DFT results

| crystal | case | functional | remark | result |
|---|---|---|---|---|
| p(2×2)-O/Ir(111) (0.25 ML, fcc hollow) | surface O atom (bonded to 2 Si of the adsorbate; 1.8 Å above the adsorbate-free surface's top heavy atom) beside reacted Si2Cl6 (split into Cl2Si (on Ir and O), Cl3OSi (with O from the slab, on Ir) and Cl (on Ir)), surface coverage 0.98 nm⁻² | r2SCAN+rVV10 | other products may be lower | shortest surface–adsorbate O–Si distance 1.60 Å; max. O-Si bond length (substrate-adsorbate) 1.65 Å |
| amorphous SiO2 with 4.1 OH per nm² | surface O atom (bonded to 2 Si, and to Al of the adsorbate; 1.0 Å below the adsorbate-free surface's top heavy atom) beside intact adsorbed AlMe2(OiPr), coverage 0.69 per nm² | r2SCAN+rVV10 | one small patch, and a learned potential made the glass; the surface is metastable, as it has a lower form; at best metastable, as a reacted form is lower | length of the shortest oxygen–silicon bond 1.64 Å; longest O–Si bond 1.97 Å; substrate–adsorbate bond distance d(O–Al) 1.82 Å |
| clean NiSi(010) slab (Miller indices referred to the Pnma cell with b shortest) | O atom (bonded to 2 Si of the surface; one of 2 alike) of reacted O2 (split into 2 × O (on Si)), surface coverage 0.89 nm⁻² | r2SCAN+rVV10 | the thin slab distorts; the surface is metastable, as it has a lower form; other products may be lower | shortest O–Si_surf bond distance 1.70 Å; longest adsorbate–surface O–Si bond 1.71 Å; height z (z = 0 at the top heavy atom of the adsorbate-free surface) 1.1 Å |
| bare C54-TiSi2(001) | O atom (bonded to 2 Si and Ti of the surface) of reacted O3 (split into 3 × O (on Si and Ti)), coverage 0.64 per nm² | r2SCAN+rVV10 | the thin slab distorts; the surface is metastable, as it has a lower form; other products may be lower | shortest O–Si_surf bond distance 1.71 Å; longest adsorbate–surface O–Si bond 1.74 Å; length of the O-Ti bond to the substrate 2.17 Å; height z (z = 0 at the top heavy atom of the adsorbate-free surface) 0.8 Å |
| clean (0001) surface of β-Si3N4 | O atom (bonded to 2 Si of the surface) of adsorbed atomic O, surface coverage 0.67 nm⁻² | r2SCAN+rVV10 | the surface is metastable, as it has a lower form; a bond of the surface opens | shortest O–Si_surf bond distance 1.65 Å; longest adsorbate–surface O–Si bond 1.67 Å; height z (z = 0 at the top heavy atom of the adsorbate-free surface) -0.3 Å |